Computed values

Formula, Space group, System, Functional, Result
V-Cr-W compound VCrW, "I4mm, tetragonal", -, SCAN+rVV10, volume 13.2 Å³ per atom
Hf-Fe compound Hf₄Fe, "I4/m, tetragonal", at a pressure of 6 GPa, DFT (PBEsol), DOS near EF (about ±0.2 eV) 1.034 states/eV per atom; spin polarization near EF 4.33 %; highest spin moment of any atom 0.315 Bohr magnetons